Simulation summary

| Formula | Symmetry | Theory | Result |
|---|---|---|---|
| Ti2PdC | P63/mmc | DFT-r2SCAN | ρ<sub>calc</sub> 6.80 g cm⁻³; formation energy with respect to competing phases 46 meV per atom; crystal binding energy relative to isolated atoms 6.03 eV atom⁻¹; DOS(E<sub>F</sub>) 0.84 per eV per atom |
| La2GdSi2 | P4/mbm | DFT-r2SCAN | ρ<sub>calc</sub> 5.99 g cm⁻³; formation energy with respect to competing phases -1 meV per atom; crystal binding energy relative to isolated atoms 4.99 eV atom⁻¹; DOS(E<sub>F</sub>) 0.43 per eV per atom |
| YWB<sub>4</sub> | Pbam | DFT-r2SCAN | ρ<sub>calc</sub> 8.25 g cm⁻³; formation energy with respect to competing phases -45 meV per atom; crystal binding energy relative to isolated atoms 6.77 eV atom⁻¹ |
| AuSbF6 | P-1 | DFT-r2SCAN | ρ<sub>calc</sub> 5.48 g cm⁻³; formation energy with respect to competing phases 50 meV per atom; crystal binding energy relative to isolated atoms 3.37 eV atom⁻¹ |
| MgNi9O10 | P-1 | r²SCAN+U | ρ<sub>calc</sub> 6.46 g cm⁻³; formation energy with respect to competing phases 2 meV per atom |
| LiThHg2 | Fm-3m | DFT-r2SCAN | ρ<sub>calc</sub> 11.06 g cm⁻³; formation energy with respect to competing phases -10 meV per atom; crystal binding energy relative to isolated atoms 2.45 eV atom⁻¹; DOS(E<sub>F</sub>) 0.52 per eV per atom |
| Ba<sub>2</sub>TmNbO<sub>6</sub> | Fm-3m | DFT-r2SCAN | ρ<sub>calc</sub> 7.09 g cm⁻³; formation energy with respect to competing phases -82 meV per atom |
| BaGaGe | P63/mmc | DFT-r2SCAN | ρ<sub>calc</sub> 5.55 g cm⁻³; formation energy with respect to competing phases -6 meV per atom; crystal binding energy relative to isolated atoms 3.57 eV atom⁻¹; DOS(E<sub>F</sub>) 0.45 per eV per atom |
| LiPd7 | Fm-3m | DFT-r2SCAN | ρ<sub>calc</sub> 10.70 g cm⁻³; formation energy with respect to competing phases -18 meV per atom; crystal binding energy relative to isolated atoms 3.95 eV atom⁻¹; DOS(E<sub>F</sub>) 1.12 per eV per atom |
| LiSnP | R-3m | vdW-DF-cx | ρ<sub>calc</sub> 4.23 g cm⁻³; formation energy with respect to competing phases -1 meV per atom; DOS(E<sub>F</sub>) 0.07 per eV per atom |
| pyrochlore Lu<sub>2</sub>Sn<sub>2</sub>O<sub>7</sub> | - | DFT-r2SCAN | ρ<sub>calc</sub> 8.47 g cm⁻³; formation energy with respect to competing phases -27 meV per atom; crystal binding energy relative to isolated atoms 5.94 eV atom⁻¹ |
| SrSn2O3 | Pcca | r²SCAN+rVV10 | ρ<sub>calc</sub> 4.59 g cm⁻³; formation energy with respect to competing phases 133 meV per atom; crystal binding energy relative to isolated atoms 4.87 eV atom⁻¹ |
| Ti<sub>3</sub>Mn | Fm-3m | r²SCAN+rVV10 | ρ<sub>calc</sub> 5.05 g cm⁻³; formation energy with respect to competing phases 7 meV per atom; crystal binding energy relative to isolated atoms 4.62 eV atom⁻¹; DOS(E<sub>F</sub>) 0.93 per eV per atom |
| Ta3GaC2 | P63/mmc | DFT-r2SCAN | ρ<sub>calc</sub> 13.44 g cm⁻³; formation energy with respect to competing phases -7 meV per atom; crystal binding energy relative to isolated atoms 7.63 eV atom⁻¹; DOS(E<sub>F</sub>) 0.08 per eV per atom |
| Ca2RuGa3 | P63/mmc | DFT-r2SCAN | ρ<sub>calc</sub> 5.64 g cm⁻³; formation energy with respect to competing phases -11 meV per atom; crystal binding energy relative to isolated atoms 3.68 eV atom⁻¹; DOS(E<sub>F</sub>) 0.54 per eV per atom |
| PbBrCl | Pnma | optB86b-vdW | ρ<sub>calc</sub> 6.54 g cm⁻³; formation energy with respect to competing phases -16 meV per atom |
| InNb<sub>3</sub>O<sub>9</sub> | P2<sub>1</sub>/c | r²SCAN+rVV10 | ρ<sub>calc</sub> 5.36 g cm⁻³; formation energy with respect to competing phases 99 meV per atom; crystal binding energy relative to isolated atoms 6.40 eV atom⁻¹ |
| CaAs | P-62m | DFT-r2SCAN | ρ<sub>calc</sub> 3.62 g cm⁻³; formation energy with respect to competing phases -43 meV per atom; crystal binding energy relative to isolated atoms 3.76 eV atom⁻¹ |
| LaYIn<sub>6</sub> | P4/mmm | DFT-r2SCAN | ρ<sub>calc</sub> 7.38 g cm⁻³; formation energy with respect to competing phases 3 meV per atom; DOS(E<sub>F</sub>) 0.50 per eV per atom |
| Ba3Ge2P4 | P21/c | r²SCAN+rVV10 | ρ<sub>calc</sub> 4.44 g cm⁻³; formation energy with respect to competing phases 8 meV per atom; crystal binding energy relative to isolated atoms 4.15 eV atom⁻¹ |
| Ni<sub>2</sub>AlGe<sub>3</sub> | C222<sub>1</sub> | DFT-PBEsol | ρ<sub>calc</sub> 7.05 g cm⁻³; formation energy with respect to competing phases -10 meV per atom; DOS(E<sub>F</sub>) 0.23 per eV per atom |
| Sc2TaC2 | P3m1 | DFT-r2SCAN | ρ<sub>calc</sub> 6.69 g cm⁻³; crystal binding energy relative to isolated atoms 6.81 eV atom⁻¹; DOS(E<sub>F</sub>) 0.48 per eV per atom |
| MgFeGe | P4/nmm | DFT-r2SCAN | ρ<sub>calc</sub> 5.28 g cm⁻³; formation energy with respect to competing phases 43 meV per atom; crystal binding energy relative to isolated atoms 3.58 eV atom⁻¹; DOS(E<sub>F</sub>) 0.41 per eV per atom |
| Mg3ZnS4 | P-43m | r²SCAN+rVV10 | ρ<sub>calc</sub> 2.55 g cm⁻³; formation energy with respect to competing phases 56 meV per atom; crystal binding energy relative to isolated atoms 3.89 eV atom⁻¹ |
| Y<sub>2</sub>SnTe | P4/mmm | r²SCAN+rVV10 | ρ<sub>calc</sub> 5.98 g cm⁻³; formation energy with respect to competing phases 19 meV per atom; crystal binding energy relative to isolated atoms 4.94 eV atom⁻¹; DOS(E<sub>F</sub>) 0.24 per eV per atom |
| NaCdSn | Imm2 | DFT-r2SCAN | ρ<sub>calc</sub> 5.41 g cm⁻³; formation energy with respect to competing phases -9 meV per atom; crystal binding energy relative to isolated atoms 2.01 eV atom⁻¹; DOS(E<sub>F</sub>) 0.23 per eV per atom |
| Ce3Sn5 | Cmcm | DFT-r2SCAN | ρ<sub>calc</sub> 7.43 g cm⁻³; formation energy with respect to competing phases 7 meV per atom; crystal binding energy relative to isolated atoms 4.24 eV atom⁻¹; DOS(E<sub>F</sub>) 0.82 per eV per atom |
| Cu<sub>2</sub>MgGeTe<sub>4</sub> | I-42m | r²SCAN+rVV10 | ρ<sub>calc</sub> 5.43 g cm⁻³; formation energy with respect to competing phases 31 meV per atom; crystal binding energy relative to isolated atoms 3.31 eV atom⁻¹ |
| Cs<sub>2</sub>IrOCl<sub>5</sub> | Cmcm | DFT-r2SCAN | ρ<sub>calc</sub> 4.17 g cm⁻³; formation energy with respect to competing phases 33 meV per atom; crystal binding energy relative to isolated atoms 3.40 eV atom⁻¹ |
| TbVO<sub>4</sub> | I4<sub>1</sub>/amd | DFT-r2SCAN | ρ<sub>calc</sub> 5.64 g cm⁻³; formation energy with respect to competing phases -209 meV per atom |
| LaRh2P2 | P4/nmm | DFT-r2SCAN | ρ<sub>calc</sub> 7.97 g cm⁻³; formation energy with respect to competing phases 2 meV per atom; crystal binding energy relative to isolated atoms 5.55 eV atom⁻¹; DOS(E<sub>F</sub>) 0.50 per eV per atom |
| K<sub>2</sub>Ti<sub>2</sub>O<sub>5</sub> | C2/m | DFT-r2SCAN | ρ<sub>calc</sub> 3.01 g cm⁻³; formation energy with respect to competing phases 0 meV per atom; crystal binding energy relative to isolated atoms 5.72 eV atom⁻¹ |